Calculated properties

r²SCAN+rVV10 gives Rb2CaSn2S4 (C2/m) a hole mass (along b) of 0.31 m_e, a hole mass (at 2° from a) of 1.0 m_e and a hole mass (at 2° from the normal to the ab plane) of 17 m_e.
r²SCAN+rVV10 gives CsAg5Te3 (P42/mnm, No. 136) a hole mass (in the ab plane) of 4.5 m_e and a hole mass (along c) of 0.18 m_e.